Calculated properties

At the SevenNet-l3i5 (machine-learned potential) level, the Pd-Cu-Au compound PdCu$_{2}$Au$_{4}$ [#123] shows an energy of mixing from PdAu6 and PdCu6 in the P4/mmm structure of -45.68 meV/atom.